DFT results

TaCo5Zn4 in P4/mmm, at the lattice parameters of TaPd5Zn4 / PBEsol+DMFT / maximum dynamically screened moment of a d shell in the paramagnetic state 1.279 μB / largest equal-time local magnetic moment of any d shell 1.696 μB / quasiparticle mass enhancement 4.494
MnCo2Cu4Pt in Fmm2, at the lattice parameters of MnCo2Ni4Pt / PBEsol+DMFT / maximum dynamically screened moment of a d shell in the paramagnetic state 3.615 μB / largest equal-time local magnetic moment of any d shell 3.749 μB
YReNi4 in F-43m / PBEsol+DMFT / maximum dynamically screened moment of a d shell in the paramagnetic state 0.170 μB / largest equal-time local magnetic moment of any d shell 1.056 μB / quasiparticle mass enhancement 1.398
NaCuMnTeSe in P3m1 / PBEsol+DMFT / maximum dynamically screened moment of a d shell in the paramagnetic state 4.747 μB / largest equal-time local magnetic moment of any d shell 4.774 μB
V3Rh3Co2 in Immm / PBEsol+DMFT / maximum dynamically screened moment of a d shell in the paramagnetic state 0.654 μB / largest equal-time local magnetic moment of any d shell 1.944 μB / quasiparticle mass enhancement 1.485
Co2Ag3Cu3 in Amm2, under +3% shear between [010] and [001] / PBEsol+DMFT / maximum dynamically screened moment of a d shell in the paramagnetic state 1.321 μB / largest equal-time local magnetic moment of any d shell 1.720 μB / quasiparticle mass enhancement 3.679
TiTaO4 in Pnc2 / PBEsol+DMFT / maximum dynamically screened moment of a d shell in the paramagnetic state 0.927 μB / largest equal-time local magnetic moment of any d shell 1.330 μB
BaCuO2 in Cmmm / PBEsol+DMFT / maximum dynamically screened moment of a d shell in the paramagnetic state 0.781 μB / largest equal-time local magnetic moment of any d shell 0.916 μB
TaNb3Au8 in Immm / PBEsol+DMFT / maximum dynamically screened moment of a d shell in the paramagnetic state 0.103 μB / largest equal-time local magnetic moment of any d shell 1.772 μB / quasiparticle mass enhancement 1.097
Zr3NbCN2 in Imm2 / PBEsol+DMFT / maximum dynamically screened moment of a d shell in the paramagnetic state 0.095 μB / largest equal-time local magnetic moment of any d shell 1.664 μB / quasiparticle mass enhancement 1.026
Ta2W3Ti2 in R-3m / PBEsol+DMFT / maximum dynamically screened moment of a d shell in the paramagnetic state 0.179 μB / largest equal-time local magnetic moment of any d shell 1.610 μB / quasiparticle mass enhancement 1.060
Mn2CoGe in P4/mmm, +3% biaxial strain in the (001) plane, other dimensions held / PBEsol+DMFT / maximum dynamically screened moment of a d shell in the paramagnetic state 2.699 μB / largest equal-time local magnetic moment of any d shell 3.083 μB
ScMnGe in Pnma / PBEsol+DMFT (remark: not the ground state) / maximum dynamically screened moment of a d shell in the paramagnetic state 3.192 μB / largest equal-time local magnetic moment of any d shell 3.428 μB
TiNBr in R-3m, biaxially strained by +0.75% in the (0001) plane / PBEsol+DMFT / maximum dynamically screened moment of a d shell in the paramagnetic state 0.000 μB / largest equal-time local magnetic moment of any d shell 1.313 μB
Mn3Pt in P-4m2 / PBEsol+DMFT / maximum dynamically screened moment of a d shell in the paramagnetic state 2.945 μB / largest equal-time local magnetic moment of any d shell 3.278 μB
Ti3Cu4 in I4/mmm, -1.6% uniaxial strain along [001] / PBEsol+DMFT / maximum dynamically screened moment of a d shell in the paramagnetic state 0.367 μB / largest equal-time local magnetic moment of any d shell 1.696 μB / quasiparticle mass enhancement 1.337
CaMnAsH in P4/nmm, pressurized to 15 GPa / PBEsol+DMFT / maximum dynamically screened moment of a d shell in the paramagnetic state 1.718 μB / largest equal-time local magnetic moment of any d shell 2.491 μB
Co8Fe4AlSi3 in Pm-3m, biaxially strained by -1.5% in the (001) plane / PBEsol+DMFT / maximum dynamically screened moment of a d shell in the paramagnetic state 2.489 μB / largest equal-time local magnetic moment of any d shell 2.710 μB
Cr2Ge4SeTe5 in C2/m / PBEsol+DMFT / maximum dynamically screened moment of a d shell in the paramagnetic state 4.191 μB / largest equal-time local magnetic moment of any d shell 4.296 μB
MgMn2B2 in I4/mmm / PBEsol+DMFT / maximum dynamically screened moment of a d shell in the paramagnetic state 0.679 μB / largest equal-time local magnetic moment of any d shell 2.011 μB / quasiparticle mass enhancement 1.936
Ti2Pd5Cu in I4/mmm / PBEsol+DMFT / maximum dynamically screened moment of a d shell in the paramagnetic state 0.515 μB / largest equal-time local magnetic moment of any d shell 1.653 μB / quasiparticle mass enhancement 1.404
Ba2CuFeO3S in P4/nmm, -3.6% biaxial strain in the (100) plane / PBEsol+DMFT / maximum dynamically screened moment of a d shell in the paramagnetic state 4.664 μB / largest equal-time local magnetic moment of any d shell 4.695 μB
MgMnRu4Ga2 in Immm / PBEsol+DMFT / maximum dynamically screened moment of a d shell in the paramagnetic state 2.803 μB / largest equal-time local magnetic moment of any d shell 3.140 μB
Ni3Co3Ga2 in Pmmm / PBEsol+DMFT / maximum dynamically screened moment of a d shell in the paramagnetic state 0.919 μB / largest equal-time local magnetic moment of any d shell 1.610 μB / quasiparticle mass enhancement 2.286
MnFeGe2 in P4/mmm, -0.75% biaxial strain in the (100) plane / PBEsol+DMFT / maximum dynamically screened moment of a d shell in the paramagnetic state 0.706 μB / largest equal-time local magnetic moment of any d shell 2.033 μB / quasiparticle mass enhancement 1.655
IrCo3 in Imm2, biaxially strained by +1.6% in the (001) plane / PBEsol+DMFT / maximum dynamically screened moment of a d shell in the paramagnetic state 0.694 μB / largest equal-time local magnetic moment of any d shell 1.619 μB / quasiparticle mass enhancement 2.024
Fe2PtMn3Ni2 in R3m / PBEsol+DMFT / maximum dynamically screened moment of a d shell in the paramagnetic state 1.341 μB / largest equal-time local magnetic moment of any d shell 2.457 μB / quasiparticle mass enhancement 2.343
tetragonal Mo2B, +0.5% uniaxial strain parallel to [001] / PBEsol+DMFT / maximum dynamically screened moment of a d shell in the paramagnetic state 0.104 μB / largest equal-time local magnetic moment of any d shell 1.735 μB / quasiparticle mass enhancement 1.095
TiSe in Pnma / PBEsol+DMFT / maximum dynamically screened moment of a d shell in the paramagnetic state 0.238 μB / largest equal-time local magnetic moment of any d shell 1.637 μB / quasiparticle mass enhancement 1.357
Ti5W4Al in P4/mmm / PBEsol+DMFT / maximum dynamically screened moment of a d shell in the paramagnetic state 0.147 μB / largest equal-time local magnetic moment of any d shell 1.618 μB / quasiparticle mass enhancement 1.076
WMoSe4 in Cmm2 / PBEsol+DMFT / maximum dynamically screened moment of a d shell in the paramagnetic state 0.049 μB / largest equal-time local magnetic moment of any d shell 1.750 μB
Hf4NbN4 in I4/m / PBEsol+DMFT / maximum dynamically screened moment of a d shell in the paramagnetic state 0.132 μB / largest equal-time local magnetic moment of any d shell 1.665 μB / quasiparticle mass enhancement 1.051